Relaxed structures from a DFT study of Fe on Si's site at the 90° Shockley partial in Si (Fd-3m)

They can include metastable forms and reference structures, such as a clean host or a free molecule. Learned potentials proposed many of the starting structures, and made any amorphous part.

The defect in the dipole's cell (FeSi575, charge +2, net moment 4 μB), relaxed in r2SCAN:
576
Lattice="18.8433 -18.9121 -0.0004 21.0148 18.9121 -0.0003 0 0 15.3992" pbc="T T T"
Si 16.454 -12.98 0.041
Si 23.078 -12.994 0.047
Si 18.67 -12.198 0.038
Si 25.254 -12.162 0.041
Si 11.932 -9.835 0.027
Si 18.637 -9.835 -0.001
Si 7.474 -6.646 0.048
Si 9.706 -5.781 0.045
Si 30.741 3.403 0.041
Si 30.725 5.816 0.031
Si 32.954 6.68 0.04
Si 26.261 9.057 0.003
Si 21.788 9.85 0
Si 28.496 9.869 0.027
Si 15.158 12.178 0.03
Si 21.751 12.214 0.036
Si 17.336 13.004 0.034
Si 23.968 12.999 0.046
Si 20.999 -16.152 0.098
Si 16.558 -15.341 0.078
Si 9.695 -3.367 0.068
Si 31.814 -2.919 0.066
Si 5.064 -2.748 0.106
Si 35.36 2.771 0.082
Si 8.647 2.892 0.131
Si 4.338 3.564 0.102
Si 17.226 15.358 0.085
Si 23.863 15.361 0.088
Si 19.408 16.163 0.09
Si 37.944 -0.388 0.164
Si 2.47 0.401 0.185
Si 35.695 0.414 0.205
Si 4.728 -0.393 0.258
Si 31.45 -0.631 0.382
Si 9.087 0.615 0.535
Si 29.269 -0.603 1.322
Si 11.36 0.625 1.427
Si 15.759 -0.393 1.696
Si 26.446 -3.569 1.818
Si 13.153 -3.467 1.826
Si 19.922 -3.533 1.843
Si 28.652 -2.852 1.788
Si 15.455 -2.737 1.825
Si 22.166 -2.734 1.843
Si 22.556 -0.395 1.828
Si 18.026 0.395 1.765
Si 24.899 0.366 1.845
Si 18.302 2.746 1.822
Si 11.779 2.907 1.786
Si 20.54 3.547 1.839
Si 13.994 3.595 1.805
Si 14.055 5.935 1.846
Si 15.296 -9.825 1.927
Si 21.944 -9.842 1.922
Si 28.516 -9.801 1.869
Si 17.528 -9.047 1.918
Si 24.142 -9.038 1.913
Si 30.725 -6.778 1.864
Si 17.565 -6.682 1.88
Si 24.168 -6.69 1.876
Si 19.799 -5.896 1.876
Si 26.374 -5.915 1.852
Si 13.088 -5.847 1.879
Si 25.042 2.731 1.863
Si 27.332 3.464 1.854
Si 20.642 5.909 1.873
Si 27.363 5.858 1.888
Si 16.261 6.706 1.867
Si 22.875 6.696 1.885
Si 29.608 6.652 1.947
Si 9.685 6.794 1.863
Si 16.279 9.052 1.905
Si 22.904 9.063 1.92
Si 11.899 9.814 1.868
Si 25.134 9.848 1.929
Si 18.477 9.856 1.915
Si 17.684 -16.138 2.015
Si 19.887 -15.35 2.015
Si 13.097 -12.997 1.969
Si 19.779 -12.991 1.97
Si 15.321 -12.197 1.96
Si 21.981 -12.2 1.966
Si 10.819 -9.011 1.953
Si 10.829 -6.609 1.958
Si 32.902 -5.963 1.961
Si 6.318 -5.883 1.979
Si 32.821 -3.628 2.029
Si 6.242 -3.511 2.018
Si 34.964 -2.751 2.016
Si 8.466 -2.648 2.029
Si 31.969 2.69 1.99
Si 5.435 2.765 2.038
Si 34.188 3.542 1.993
Si 7.568 3.655 2.043
Si 7.505 5.987 1.972
Si 29.614 9.052 1.95
Si 18.434 12.213 1.955
Si 25.107 12.221 1.965
Si 20.635 13.005 1.966
Si 20.522 15.364 2.009
Si 22.724 16.153 2.02
Si 1.395 -0.398 2.105
Si 38.998 0.411 2.096
Si 34.638 -0.395 2.153
Si 5.8 0.418 2.207
Si 32.372 0.347 2.27
Si 8.082 -0.313 2.395
Si 12.381 -0.304 3.42
Fe 28.582 0.31 3.386
Si 14.677 0.406 3.595
Si 29.6 -3.738 3.742
Si 12.028 -2.644 3.743
Si 19.111 -0.397 3.691
Si 21.376 0.403 3.7
Si 15.006 2.75 3.722
Si 17.229 3.539 3.747
Si 10.775 3.754 3.736
Si 18.633 -9.839 3.849
Si 25.218 -9.832 3.843
Si 20.85 -9.052 3.842
Si 27.416 -9.058 3.796
Si 14.176 -9.031 3.847
Si 14.203 -6.653 3.809
Si 20.885 -6.69 3.805
Si 27.409 -6.737 3.782
Si 29.622 -6.048 3.779
Si 16.457 -5.894 3.799
Si 23.102 -5.896 3.8
Si 16.561 -3.531 3.755
Si 23.22 -3.537 3.771
Si 25.449 -2.761 3.764
Si 18.823 -2.748 3.757
Si 26.069 -0.465 3.804
Si 28.503 2.682 3.773
Si 21.635 2.757 3.758
Si 23.898 3.539 3.766
Si 17.33 5.898 3.787
Si 23.986 5.906 3.804
Si 10.779 6.059 3.777
Si 12.998 6.738 3.773
Si 19.545 6.698 3.799
Si 26.238 6.675 3.809
Si 12.997 9.06 3.792
Si 19.573 9.06 3.836
Si 26.262 9.06 3.849
Si 15.194 9.841 3.832
Si 21.789 9.85 3.847
Si 20.999 -16.153 3.949
Si 16.545 -15.346 3.931
Si 16.447 -12.984 3.893
Si 23.076 -12.996 3.897
Si 18.665 -12.202 3.889
Si 25.252 -12.167 3.89
Si 11.94 -9.82 3.877
Si 7.476 -6.648 3.899
Si 9.707 -5.782 3.896
Si 9.697 -3.368 3.918
Si 31.68 -2.784 3.917
Si 35.343 2.767 3.938
Si 30.772 3.466 3.888
Si 30.746 5.858 3.88
Si 32.969 6.702 3.889
Si 28.498 9.865 3.878
Si 15.154 12.178 3.875
Si 21.751 12.213 3.885
Si 17.331 13.007 3.883
Si 23.968 12.999 3.895
Si 17.219 15.363 3.929
Si 23.864 15.361 3.937
Si 19.403 16.164 3.94
Si 5.064 -2.748 3.956
Si 37.919 -0.39 4.028
Si 2.47 0.4 4.037
Si 8.648 2.892 3.981
Si 4.338 3.562 3.952
Si 30.996 -0.492 4.063
Si 4.73 -0.393 4.108
Si 35.657 0.408 4.079
Si 9.091 0.615 4.385
Si 11.364 0.626 5.276
Si 28.497 -0.682 5.389
Si 15.758 -0.393 5.544
Si 22.443 -0.389 5.619
Si 18.024 0.394 5.608
Si 24.717 0.384 5.574
Si 11.781 2.907 5.635
Si 28.515 -9.803 5.719
Si 30.723 -6.788 5.706
Si 17.558 -6.688 5.729
Si 24.137 -6.724 5.734
Si 26.344 -5.988 5.721
Si 19.79 -5.902 5.724
Si 13.087 -5.848 5.73
Si 26.378 -3.663 5.701
Si 13.153 -3.468 5.676
Si 19.905 -3.539 5.687
Si 28.588 -2.99 5.691
Si 15.454 -2.738 5.673
Si 22.142 -2.739 5.683
Si 18.299 2.745 5.669
Si 25.005 2.739 5.68
Si 20.536 3.547 5.681
Si 27.3 3.492 5.664
Si 13.996 3.594 5.654
Si 14.056 5.934 5.694
Si 20.641 5.909 5.72
Si 27.349 5.875 5.733
Si 16.262 6.705 5.715
Si 22.874 6.698 5.729
Si 9.685 6.793 5.713
Si 11.9 9.806 5.715
Si 13.082 -13.008 5.821
Si 19.774 -12.998 5.82
Si 15.31 -12.207 5.812
Si 21.975 -12.211 5.816
Si 21.932 -9.857 5.774
Si 15.289 -9.833 5.777
Si 17.521 -9.054 5.769
Si 24.129 -9.063 5.767
Si 10.817 -9.013 5.805
Si 10.829 -6.611 5.809
Si 6.319 -5.883 5.829
Si 32.886 -5.938 5.782
Si 32.794 -3.589 5.821
Si 34.945 -2.746 5.849
Si 31.93 2.682 5.843
Si 7.505 5.986 5.822
Si 29.604 6.647 5.8
Si 29.612 9.049 5.805
Si 16.279 9.052 5.751
Si 22.903 9.064 5.767
Si 25.134 9.849 5.777
Si 18.477 9.856 5.763
Si 18.433 12.214 5.801
Si 25.107 12.222 5.813
Si 20.635 13.003 5.813
Si 17.681 -16.142 5.863
Si 19.884 -15.355 5.865
Si 6.244 -3.511 5.867
Si 8.467 -2.648 5.878
Si 38.997 0.409 5.942
Si 5.436 2.765 5.888
Si 34.163 3.528 5.852
Si 7.569 3.654 5.894
Si 20.52 15.362 5.855
Si 22.723 16.151 5.868
Si 1.394 -0.4 5.954
Si 34.462 -0.415 5.955
Si 32.094 0.301 6.035
Si 5.803 0.418 6.057
Si 8.085 -0.312 6.244
Si 12.383 -0.304 7.27
Si 27.865 0.345 7.41
Si 14.679 0.406 7.445
Si 19.097 -0.397 7.543
Si 21.355 0.407 7.55
Si 27.418 -6.755 7.646
Si 29.636 -6.075 7.63
Si 16.451 -5.9 7.649
Si 29.642 -3.772 7.626
Si 16.555 -3.535 7.605
Si 23.177 -3.547 7.622
Si 25.391 -2.766 7.61
Si 18.817 -2.75 7.608
Si 12.028 -2.644 7.593
Si 25.629 -0.41 7.552
Si 15.006 2.75 7.572
Si 28.372 2.676 7.604
Si 21.624 2.76 7.606
Si 17.23 3.537 7.596
Si 23.887 3.543 7.606
Si 10.778 3.754 7.586
Si 17.331 5.895 7.634
Si 10.78 6.058 7.627
Si 13.001 6.737 7.623
Si 19.545 6.697 7.647
Si 12.999 9.058 7.641
Si 16.443 -12.989 7.742
Si 23.075 -12.999 7.748
Si 18.66 -12.208 7.739
Si 25.252 -12.171 7.742
Si 11.926 -9.842 7.729
Si 18.628 -9.845 7.7
Si 25.219 -9.837 7.697
Si 20.842 -9.058 7.694
Si 27.42 -9.071 7.654
Si 14.165 -9.044 7.698
Si 14.197 -6.662 7.659
Si 20.87 -6.698 7.657
Si 7.476 -6.647 7.75
Si 23.082 -5.904 7.653
Si 9.707 -5.782 7.746
Si 30.714 3.387 7.749
Si 30.71 5.805 7.738
Si 23.981 5.91 7.651
Si 26.23 6.685 7.661
Si 32.942 6.671 7.742
Si 19.573 9.059 7.683
Si 26.258 9.066 7.7
Si 21.789 9.849 7.695
Si 15.191 9.851 7.671
Si 28.496 9.867 7.729
Si 15.147 12.193 7.702
Si 21.752 12.213 7.732
Si 17.328 13.01 7.726
Si 23.969 12.998 7.743
Si 20.999 -16.155 7.797
Si 16.54 -15.352 7.778
Si 9.697 -3.367 7.768
Si 31.756 -2.868 7.796
Si 5.065 -2.749 7.804
Si 37.874 -0.394 7.841
Si 35.336 2.762 7.781
Si 8.651 2.891 7.831
Si 4.338 3.56 7.802
Si 17.212 15.366 7.767
Si 23.865 15.36 7.784
Si 19.396 16.164 7.779
Si 2.474 0.399 7.882
Si 35.583 0.393 7.867
Si 4.732 -0.394 7.956
Si 31.261 -0.59 8.137
Si 9.094 0.614 8.236
Si 29.035 -0.637 9.131
Si 11.368 0.625 9.128
Si 15.756 -0.393 9.397
Si 26.414 -3.605 9.532
Si 13.152 -3.469 9.527
Si 19.891 -3.543 9.543
Si 28.623 -2.913 9.508
Si 15.453 -2.739 9.525
Si 22.122 -2.741 9.543
Si 22.377 -0.388 9.5
Si 18.02 0.396 9.466
Si 24.613 0.414 9.489
Si 18.297 2.747 9.521
Si 24.967 2.757 9.542
Si 11.783 2.907 9.486
Si 20.534 3.548 9.535
Si 27.264 3.502 9.54
Si 13.999 3.594 9.505
Si 14.058 5.933 9.545
Si 21.938 -9.851 9.623
Si 15.288 -9.834 9.627
Si 28.52 -9.812 9.575
Si 17.519 -9.055 9.619
Si 24.135 -9.05 9.616
Si 30.735 -6.798 9.564
Si 17.553 -6.69 9.581
Si 24.154 -6.706 9.58
Si 32.91 -5.977 9.645
Si 19.783 -5.904 9.578
Si 26.359 -5.942 9.56
Si 13.085 -5.85 9.58
Si 20.639 5.91 9.571
Si 27.336 5.88 9.586
Si 16.264 6.705 9.561
Si 22.871 6.698 9.581
Si 9.687 6.786 9.566
Si 16.28 9.052 9.591
Si 22.901 9.064 9.618
Si 11.903 9.798 9.568
Si 18.478 9.854 9.61
Si 25.131 9.851 9.629
Si 18.433 12.212 9.645
Si 17.68 -16.142 9.708
Si 19.883 -15.355 9.712
Si 13.084 -13.009 9.671
Si 19.776 -12.996 9.669
Si 15.311 -12.206 9.661
Si 21.976 -12.207 9.666
Si 10.813 -9.017 9.655
Si 10.827 -6.614 9.659
Si 6.318 -5.882 9.679
Si 32.846 -3.644 9.702
Si 6.242 -3.511 9.718
Si 34.976 -2.753 9.711
Si 8.466 -2.648 9.729
Si 31.949 2.671 9.701
Si 5.436 2.763 9.737
Si 34.172 3.531 9.698
Si 7.569 3.652 9.743
Si 7.505 5.983 9.674
Si 29.594 6.641 9.653
Si 29.609 9.044 9.655
Si 25.106 12.223 9.664
Si 20.634 13.003 9.659
Si 20.52 15.363 9.697
Si 22.723 16.15 9.712
Si 1.381 -0.402 9.786
Si 38.977 0.405 9.762
Si 34.587 -0.407 9.855
Si 5.802 0.417 9.906
Si 32.305 0.325 9.998
Si 8.084 -0.313 10.094
Si 12.387 -0.304 11.124
Si 28.041 0.324 11.116
Si 25.756 -0.397 11.342
Si 14.687 0.405 11.304
Si 29.649 -3.754 11.445
Si 25.419 -2.743 11.446
Si 12.03 -2.644 11.444
Si 19.083 -0.397 11.41
Si 21.33 0.412 11.433
Si 28.401 2.665 11.44
Si 15.01 2.75 11.425
Si 10.777 3.751 11.437
Si 18.633 -9.839 11.549
Si 25.221 -9.833 11.544
Si 20.848 -9.051 11.542
Si 27.419 -9.059 11.498
Si 14.166 -9.043 11.548
Si 14.196 -6.662 11.51
Si 20.88 -6.69 11.505
Si 27.421 -6.739 11.485
Si 29.639 -6.059 11.475
Si 16.449 -5.899 11.501
Si 23.094 -5.891 11.499
Si 16.552 -3.535 11.459
Si 23.2 -3.532 11.466
Si 18.811 -2.75 11.465
Si 21.615 2.763 11.465
Si 17.233 3.539 11.451
Si 23.874 3.553 11.474
Si 17.33 5.9 11.487
Si 23.975 5.917 11.508
Si 10.781 6.055 11.479
Si 13.001 6.735 11.475
Si 19.547 6.696 11.502
Si 26.226 6.688 11.516
Si 13.002 9.056 11.495
Si 19.572 9.058 11.535
Si 15.201 9.828 11.524
Si 21.788 9.846 11.549
Si 20.998 -16.154 11.644
Si 16.551 -15.344 11.627
Si 16.45 -12.983 11.59
Si 23.077 -12.997 11.597
Si 18.666 -12.201 11.588
Si 25.253 -12.167 11.591
Si 11.928 -9.84 11.578
Si 7.475 -6.647 11.599
Si 9.706 -5.782 11.596
Si 9.697 -3.367 11.618
Si 31.778 -2.89 11.643
Si 35.352 2.767 11.632
Si 30.729 3.394 11.596
Si 30.717 5.809 11.586
Si 32.947 6.674 11.591
Si 26.256 9.067 11.552
Si 28.494 9.867 11.579
Si 15.17 12.161 11.56
Si 21.749 12.211 11.583
Si 17.341 13.001 11.578
Si 23.966 12.998 11.594
Si 17.24 15.356 11.623
Si 23.86 15.36 11.634
Si 19.417 16.162 11.632
Si 5.061 -2.749 11.653
Si 37.938 -0.39 11.707
Si 2.462 0.398 11.722
Si 35.686 0.41 11.746
Si 8.649 2.891 11.682
Si 4.337 3.561 11.65
Si 4.724 -0.394 11.801
Si 31.33 -0.609 12
Si 9.091 0.614 12.086
Si 29.08 -0.613 12.945
Si 11.364 0.624 12.977
Si 28.652 -2.89 13.34
Si 15.765 -0.393 13.26
Si 22.445 -0.385 13.338
Si 18.034 0.395 13.339
Si 24.711 0.407 13.306
Si 11.781 2.906 13.337
Si 28.518 -9.803 13.42
Si 30.735 -6.787 13.41
Si 17.56 -6.686 13.43
Si 24.164 -6.696 13.426
Si 19.792 -5.898 13.426
Si 26.369 -5.927 13.403
Si 13.086 -5.848 13.43
Si 26.44 -3.588 13.37
Si 13.153 -3.468 13.378
Si 19.906 -3.537 13.391
Si 15.455 -2.738 13.38
Si 22.142 -2.734 13.387
Si 18.301 2.747 13.378
Si 24.992 2.755 13.388
Si 20.539 3.545 13.4
Si 27.287 3.492 13.379
Si 13.996 3.594 13.356
Si 14.057 5.934 13.397
Si 20.641 5.908 13.428
Si 27.346 5.873 13.43
Si 16.263 6.706 13.417
Si 22.875 6.692 13.444
Si 9.686 6.793 13.414
Si 11.902 9.807 13.417
Si 13.092 -13.003 13.519
Si 19.78 -12.992 13.518
Si 15.318 -12.201 13.51
Si 21.981 -12.201 13.514
Si 15.293 -9.829 13.476
Si 21.943 -9.845 13.472
Si 17.524 -9.05 13.469
Si 10.815 -9.015 13.504
Si 24.141 -9.041 13.463
Si 10.828 -6.612 13.509
Si 32.923 -5.999 13.489
Si 6.316 -5.882 13.528
Si 32.875 -3.675 13.536
Si 31.965 2.676 13.547
Si 34.185 3.538 13.546
Si 7.505 5.986 13.522
Si 29.6 6.644 13.5
Si 29.611 9.047 13.503
Si 16.28 9.053 13.454
Si 22.902 9.061 13.473
Si 25.132 9.848 13.483
Si 18.479 9.854 13.464
Si 18.436 12.211 13.503
Si 25.105 12.222 13.516
Si 20.636 13.002 13.514
Si 17.689 -16.138 13.559
Si 19.89 -15.35 13.562
Si 6.24 -3.51 13.566
Si 34.994 -2.759 13.555
Si 8.464 -2.648 13.578
Si 1.402 -0.399 13.647
Si 39.011 0.412 13.631
Si 5.433 2.765 13.587
Si 7.567 3.654 13.592
Si 20.523 15.361 13.557
Si 22.725 16.151 13.568
Si 34.642 -0.406 13.693
Si 32.38 0.337 13.824
Si 5.794 0.417 13.753
Si 8.078 -0.313 13.942
Si 28.111 0.323 14.947
Si 12.379 -0.304 14.972
Si 25.826 -0.396 15.198
Si 14.674 0.406 15.15
Si 27.421 -9.05 15.346
Si 27.425 -6.728 15.331
Si 29.641 -6.041 15.324
Si 23.102 -5.885 15.346
Si 29.661 -3.73 15.287
Si 16.564 -3.531 15.309
Si 23.214 -3.526 15.311
Si 18.829 -2.747 15.315
Si 25.437 -2.735 15.286
Si 12.026 -2.644 15.294
Si 19.142 -0.398 15.27
Si 21.426 0.397 15.301
Si 28.422 2.667 15.288
Si 15.005 2.75 15.274
Si 21.644 2.754 15.321
Si 17.228 3.54 15.301
Si 23.91 3.524 15.339
Si 10.775 3.754 15.285
Si 17.329 5.899 15.339
Si 10.779 6.059 15.327
Si 12.999 6.74 15.325
Si 12.998 9.062 15.345
Si 25.223 -9.827 15.393
Si 14.171 -9.038 15.397
Si 20.852 -9.047 15.391
Si 14.201 -6.657 15.359
Si 20.887 -6.686 15.354
Si 16.456 -5.895 15.35
Si 23.991 5.896 15.365
Si 19.545 6.698 15.352
Si 26.24 6.671 15.368
Si 19.573 9.06 15.387
Si 15.196 9.841 15.384
